DFT results

P-3m1 CaMg$_2$Bi$_2$(10-11)/P3$_1$21 Te(10-10) stack / r²SCAN+rVV10 with HSE06 band edges / valence-band offset (CaMg$_2$Bi$_2$ minus Te) 0.480 eV / conduction-band offset (CaMg$_2$Bi$_2$ minus Te) 0.638 eV
F-43m GaP(110) on C2/c YNbO4(010) / r²SCAN+rVV10 with HSE06 band edges / valence-band offset (GaP minus YNbO$_4$) 3.58 eV / conduction-band offset (GaP minus YNbO$_4$) 0.607 eV
P-3m1 La$_2$O$_2$Se(0001)/P6$_3$/mmc WS$_2$(0001) stack / r²SCAN+rVV10 with HSE06 band edges / valence-band offset (La$_2$O$_2$Se minus WS$_2$) 0.490 eV / conduction-band offset (La$_2$O$_2$Se minus WS$_2$) 2.25 eV
P4/nmm LaOCl(001)/I-42d CuInSe$_2$(101) stack / r²SCAN+rVV10 with HSE06 band edges / valence-band offset (LaOCl minus CuInSe$_2$) -2.52 eV / conduction-band offset (LaOCl minus CuInSe$_2$) 2.34 eV
I-4 ZnGa2Te4(100) on F-43m ZnTe(100) / r²SCAN+rVV10 with HSE06 band edges / valence-band offset (ZnGa$_2$Te$_4$ minus ZnTe) 0.0110 eV / conduction-band offset (ZnGa$_2$Te$_4$ minus ZnTe) -0.484 eV
P2$_1$/m Bi$_2$In$_4$S$_9$(100)/I4/mmm Bi$_2$O$_2$Se(103) stack / r²SCAN+rVV10 with HSE06 band edges / valence-band offset (Bi$_2$In$_4$S$_9$ minus Bi$_2$O$_2$Se) -0.571 eV / conduction-band offset (Bi$_2$In$_4$S$_9$ minus Bi$_2$O$_2$Se) 0.785 eV
P212121 BaSiO3(001) on P63/mmc K3As(10-11) / r²SCAN+rVV10 with HSE06 band edges / valence-band offset (BaSiO$_3$ minus K$_3$As) -3.83 eV / conduction-band offset (BaSiO$_3$ minus K$_3$As) 1.90 eV
R-3m TlBiTe$_2$(10-14)/F-43m BN(110) stack / r²SCAN+rVV10 with HSE06 band edges / valence-band offset (TlBiTe$_2$ minus BN) 3.34 eV / conduction-band offset (TlBiTe$_2$ minus BN) -2.25 eV
I4/mmm Ca$_4$Bi$_2$O(001)/Pbam Bi$_2$Al$_4$O$_9$(010) stack / r²SCAN+rVV10 with HSE06 band edges / valence-band offset (Ca$_4$Bi$_2$O minus Bi$_2$Al$_4$O$_9$) 4.21 eV / conduction-band offset (Ca$_4$Bi$_2$O minus Bi$_2$Al$_4$O$_9$) 1.27 eV
R-3m Ca2AsI(10-14) on P4mm BaTiO3(100) / r²SCAN+rVV10 with HSE06 band edges / valence-band offset (Ca$_2$AsI minus BaTiO$_3$) 3.36 eV / conduction-band offset (Ca$_2$AsI minus BaTiO$_3$) 2.17 eV
R-3 ZnTiO$_3$(0001)/P-3m1 ZrS$_2$(0001) stack / r²SCAN+rVV10 with HSE06 band edges / valence-band offset (ZnTiO$_3$ minus ZrS$_2$) 0.406 eV / conduction-band offset (ZnTiO$_3$ minus ZrS$_2$) 3.50 eV
R-3m NaInS$_2$(10-14)/Pm-3m BaSnO$_3$(110) stack / r²SCAN+rVV10 with HSE06 band edges / valence-band offset (NaInS$_2$ minus BaSnO$_3$) 1.85 eV / conduction-band offset (NaInS$_2$ minus BaSnO$_3$) 2.07 eV
R-3m NaLuS2(10-14) on P4mm BaTiO3(100) / r²SCAN+rVV10 with HSE06 band edges / valence-band offset (NaLuS$_2$ minus BaTiO$_3$) 1.79 eV / conduction-band offset (NaLuS$_2$ minus BaTiO$_3$) 1.76 eV
I4/mcm TlInSe$_2$(100)/R-3m KNdTe$_2$(0001) stack / r²SCAN+rVV10 with HSE06 band edges (remark: 4f levels left out) / valence-band offset (TlInSe$_2$ minus KNdTe$_2$) -1.45 eV / conduction-band offset (TlInSe$_2$ minus KNdTe$_2$) -2.09 eV
P-421m AgYTe2(001) on P21/m TiS3(001) / r²SCAN+rVV10 with HSE06 band edges / valence-band offset (AgYTe$_2$ minus TiS$_3$) 0.769 eV / conduction-band offset (AgYTe$_2$ minus TiS$_3$) 1.12 eV
F-43m SiC(110) on P42/mnm TiO2(110) / r²SCAN+rVV10 with HSE06 band edges / valence-band offset (SiC minus TiO$_2$) 1.50 eV / conduction-band offset (SiC minus TiO$_2$) 0.346 eV